formula; case; method; remark; log10 of the net rate per site in s⁻¹, ignoring competing reactions (150 °C); log10 of the net rate per site in s⁻¹, ignoring competing reactions (250 °C); log10 of the net rate per site in s⁻¹, ignoring competing reactions (350 °C); log10 of the net rate per site in s⁻¹, ignoring competing reactions (450 °C)
model SiOCH: methylated a-SiO2, 2.8 Si-CH3 nm⁻², 1.4 OH nm⁻²; reaction OH* + BuNH2 → C4H10N* + H2O (BuNH2 = butylamine), 1.45 nm² surface unit cell, gas-phase pressure of 10 Pa; transition-state theory on HSE06-D3(BJ)//r2SCAN+rVV10; "r2SCAN+rVV10 missed its lab check on sticking probabilities; one patch of a glass that a learned potential made; the slab may have a lower form"; -7.0; -5.9; -5.2; -4.6